We ran HISS+SOC on Mg4 Pb1 Se1 Te4 (space group I4/mmm) (pressurized to 6 GPa) and found that its theoretical E_g^dir is 0.936 eV.
When RbNbO3 (rubidium niobium oxide) (space group R3m) (cell parameters taken from KNbO3) is calculated with HSE06 hybrid DFT, the theoretical E_g^dir is 4.678 eV.